Calculated properties

* La₃In₂Ge in P3̄m1: PET-MAD-S 1.6 (machine-learned potential) Hill-averaged shear modulus G_H 12.43 GPa, Young's modulus (Voigt–Reuss–Hill average) 34.66 GPa, elastic modulus C11 80.08 GPa, elastic modulus C12 57.08 GPa, elastic modulus C13 31.12 GPa, elastic modulus C33 94.13 GPa
* AlB₂PAs₂ in Imm2: r²SCAN Hill-averaged shear modulus G_H 90.22 GPa, Young's modulus (Voigt–Reuss–Hill average) 215.4 GPa, isotropic Poisson ratio (VRH) 0.194, longitudinal sound velocity v_l (polycrystalline) 7.686 km s⁻¹, speed of sound (shear waves, polycrystal) 4.736 km s⁻¹, Debye temperature from elastic constants 620.1 K
* Ag₅Cu₂Au in Pmm2: MACE-MPA-0 (machine-learned potential) Hill-averaged shear modulus G_H 28.28 GPa, Young's modulus (Voigt–Reuss–Hill average) 77.12 GPa, maximum zone-centre vibrational frequency of the computational cell 179.1 1/cm, E_mix (ref. Ag₅Cu₃ and Ag₅Au₃, both Pmm2) -12.19 meV atom⁻¹, isotropic Poisson ratio (VRH) 0.364, longitudinal sound velocity v_l (polycrystalline) 3.488 km s⁻¹
* ordered CsTiTe₁.₅Se₀.₅ in P1: SevenNet-0 (machine-learned potential) Hill-averaged shear modulus G_H 3.01 GPa, Young's modulus (Voigt–Reuss–Hill average) 8.27 GPa, maximum zone-centre vibrational frequency of the computational cell 270.2 1/cm, E_mix (ref. CsTiTe₂ and CsTiSe₂, both C2/c) 5.777 meV atom⁻¹, isotropic Poisson ratio (VRH) 0.372, longitudinal sound velocity v_l (polycrystalline) 1.914 km s⁻¹
* Ag₄CuIn in P3m1: MACE-MPA-0 (machine-learned potential) Hill-averaged shear modulus G_H 20.63 GPa, Young's modulus (Voigt–Reuss–Hill average) 56.62 GPa, elastic modulus C11 93.13 GPa, elastic modulus C12 65.41 GPa, elastic modulus C13 56.36 GPa, elastic modulus C33 125.0 GPa
* ordered Mg₀.₅Cd₀.₅SnO₃ in R3: SevenNet-0 (machine-learned potential) Hill-averaged shear modulus G_H 50.51 GPa, Young's modulus (Voigt–Reuss–Hill average) 134.4 GPa, maximum zone-centre vibrational frequency of the computational cell 582.9 1/cm, E_mix (ref. CdSnO₃ and MgSnO₃, both R3̄) 7.142 meV atom⁻¹, isotropic Poisson ratio (VRH) 0.330, longitudinal sound velocity v_l (polycrystalline) 5.670 km s⁻¹
* Mn2Cr3AlSe8 in R-3m: MACE-MPA-0 (machine-learned potential) Hill-averaged shear modulus G_H 24.97 GPa, Young's modulus (Voigt–Reuss–Hill average) 66.73 GPa, elastic modulus C11 104.2 GPa, elastic modulus C12 51.73 GPa, elastic modulus C13 47.34 GPa, elastic modulus C33 108.6 GPa
* Ba4LiAg3Cu4As8 in I-42m: SevenNet-0 (machine-learned potential) Hill-averaged shear modulus G_H 19.92 GPa, Young's modulus (Voigt–Reuss–Hill average) 54.11 GPa, maximum zone-centre vibrational frequency of the computational cell 285.7 1/cm, E_mix (ref. BaAgCuAs₂ and BaLiCuAs₂, both P4/nmm) -2.642 meV atom⁻¹, isotropic Poisson ratio (VRH) 0.358, longitudinal sound velocity v_l (polycrystalline) 3.687 km s⁻¹
* Mn₂Fe₇Co in P1: MACE-MPA-0 (machine-learned potential) Hill-averaged shear modulus G_H 80.94 GPa, Young's modulus (Voigt–Reuss–Hill average) 205.3 GPa, maximum zone-centre vibrational frequency of the computational cell 248.3 1/cm, isotropic Poisson ratio (VRH) 0.269, longitudinal sound velocity v_l (polycrystalline) 5.644 km s⁻¹, speed of sound (shear waves, polycrystal) 3.175 km s⁻¹
* ordered BiSbS₁.₅Te₁.₅ in P2/m: PET-MAD-S 1.6+D3(BJ) (machine-learned potential) Hill-averaged shear modulus G_H 11.74 GPa, Young's modulus (Voigt–Reuss–Hill average) 31.17 GPa, isotropic Poisson ratio (VRH) 0.328
* K2AgAuSeS in Cm: MACE-MPA-0 (machine-learned potential) Hill-averaged shear modulus G_H 14.69 GPa, Young's modulus (Voigt–Reuss–Hill average) 38.13 GPa, maximum zone-centre vibrational frequency of the computational cell 241.3 1/cm, E_mix (ref. K₂AgAuS₂ and K₂AgAuSe₂, both P6̄m2) -0.442 meV atom⁻¹, isotropic Poisson ratio (VRH) 0.298, longitudinal sound velocity v_l (polycrystalline) 3.207 km s⁻¹
* Sr2In3GaO8 in R-3m: MACE-MPA-0 (machine-learned potential) Hill-averaged shear modulus G_H 32.00 GPa, Young's modulus (Voigt–Reuss–Hill average) 87.64 GPa, maximum zone-centre vibrational frequency of the computational cell 575.6 1/cm, E_mix (ref. SrIn₂O₄ and SrGa₂O₄, both Fd3̄m) 8.522 meV atom⁻¹, isotropic Poisson ratio (VRH) 0.369, longitudinal sound velocity v_l (polycrystalline) 5.229 km s⁻¹
* Pb₄SnS₅ in C2/m: PET-OMAD-S (machine-learned potential) Hill-averaged shear modulus G_H 25.49 GPa, Young's modulus (Voigt–Reuss–Hill average) 65.97 GPa, isotropic Poisson ratio (VRH) 0.294, longitudinal sound velocity v_l (polycrystalline) 3.466 km s⁻¹, speed of sound (shear waves, polycrystal) 1.872 km s⁻¹, Debye temperature from elastic constants 211.9 K
* ordered LaPtSb₀.₅P₀.₅ in P3m1: PET-OMat-S (machine-learned potential) Hill-averaged shear modulus G_H 30.46 GPa, Young's modulus (Voigt–Reuss–Hill average) 82.40 GPa, elastic modulus C11 159.8 GPa, elastic modulus C12 96.09 GPa, elastic modulus C13 69.44 GPa, elastic modulus C33 95.98 GPa
* K₂Au₂ZrTe₄ in C222: HSE Hill-averaged shear modulus G_H 8.70 GPa, Young's modulus (Voigt–Reuss–Hill average) 23.16 GPa, isotropic Poisson ratio (VRH) 0.331, longitudinal sound velocity v_l (polycrystalline) 2.405 km s⁻¹, speed of sound (shear waves, polycrystal) 1.209 km s⁻¹, Debye temperature from elastic constants 125.5 K
* ScNbFeSiGe in Cm: MACE-MPA-0 (machine-learned potential) Hill-averaged shear modulus G_H 69.60 GPa, Young's modulus (Voigt–Reuss–Hill average) 178.9 GPa, maximum zone-centre vibrational frequency of the computational cell 401.4 1/cm, E_mix (ref. ScNbFeSi₂ and ScNbFeGe₂, both C2/m) 7.062 meV atom⁻¹, isotropic Poisson ratio (VRH) 0.285, longitudinal sound velocity v_l (polycrystalline) 6.101 km s⁻¹
* Ca₄Mg₆ZnIn₃ in P1: PET-MAD-S 1.6 (machine-learned potential) Hill-averaged shear modulus G_H 19.90 GPa, Young's modulus (Voigt–Reuss–Hill average) 50.08 GPa, maximum zone-centre vibrational frequency of the computational cell 266.1 1/cm, E_mix (ref. Ca₂Mg₃Zn₂ and Ca₂Mg₃In₂, both C2/m) 5.082 meV atom⁻¹, isotropic Poisson ratio (VRH) 0.259, longitudinal sound velocity v_l (polycrystalline) 4.361 km s⁻¹
* ordered YAuSi₀.₂₅Ge₀.₇₅ in Cm: r²SCAN Hill-averaged shear modulus G_H 46.51 GPa, Young's modulus (Voigt–Reuss–Hill average) 120.4 GPa, E_mix (ref. YAuSi and YAuGe, both P63mc) 3.501 meV atom⁻¹, isotropic Poisson ratio (VRH) 0.294, longitudinal sound velocity v_l (polycrystalline) 4.157 km s⁻¹, speed of sound (shear waves, polycrystal) 2.244 km s⁻¹
* Cd₅ZnS₄TeSe in Pm: Stillinger-Weber (force field) Hill-averaged shear modulus G_H 35.19 GPa, Young's modulus (Voigt–Reuss–Hill average) 88.52 GPa, maximum zone-centre vibrational frequency of the computational cell 417.7 1/cm, E_mix (ref. Cd₅ZnS₄Se₂ and Cd₅ZnS₄Te₂, both Pmm2) 1.712 meV atom⁻¹, isotropic Poisson ratio (VRH) 0.258, longitudinal sound velocity v_l (polycrystalline) 4.571 km s⁻¹
* ordered Cs₀.₅Rb₀.₅HCl₂ in I422: vdW-DF-cx Hill-averaged shear modulus G_H 5.03 GPa, Young's modulus (Voigt–Reuss–Hill average) 13.53 GPa, elastic modulus C11 22.23 GPa, elastic modulus C12 13.68 GPa, elastic modulus C13 9.81 GPa, elastic modulus C33 20.42 GPa
* FrAgSnCl₂F₄ in C2: HISS Hill-averaged shear modulus G_H 5.84 GPa, Young's modulus (Voigt–Reuss–Hill average) 15.47 GPa, maximum zone-centre vibrational frequency of the computational cell 550.9 1/cm, E_mix (ref. FrAgSnF₆ and FrAgSnCl₆, both P312) -11.34 meV atom⁻¹, isotropic Poisson ratio (VRH) 0.324, longitudinal sound velocity v_l (polycrystalline) 2.307 km s⁻¹
* KRbSn₂SO₂ in C2/m: MACE-MPA-0 (machine-learned potential) Hill-averaged shear modulus G_H 10.95 GPa, Young's modulus (Voigt–Reuss–Hill average) 28.09 GPa, maximum zone-centre vibrational frequency of the computational cell 542.8 1/cm, isotropic Poisson ratio (VRH) 0.282, longitudinal sound velocity v_l (polycrystalline) 3.124 km s⁻¹, speed of sound (shear waves, polycrystal) 1.721 km s⁻¹
* AgZnInSe₃ in Cm: GGA-PBEsol Hill-averaged shear modulus G_H 18.00 GPa, Young's modulus (Voigt–Reuss–Hill average) 48.84 GPa, isotropic Poisson ratio (VRH) 0.357, longitudinal sound velocity v_l (polycrystalline) 3.770 km s⁻¹, speed of sound (shear waves, polycrystal) 1.779 km s⁻¹, Debye temperature from elastic constants 202.4 K
* RePt₃Fe₄ in Fmm2: PET-OMat-S (machine-learned potential) (remark: not the ground state) Hill-averaged shear modulus G_H 113.7 GPa, Young's modulus (Voigt–Reuss–Hill average) 299.7 GPa, maximum zone-centre vibrational frequency of the computational cell 268.9 1/cm, E_mix (ref. ReFe and PtFe, both Pmma) 111.1 meV atom⁻¹, isotropic Poisson ratio (VRH) 0.318, longitudinal sound velocity v_l (polycrystalline) 5.126 km s⁻¹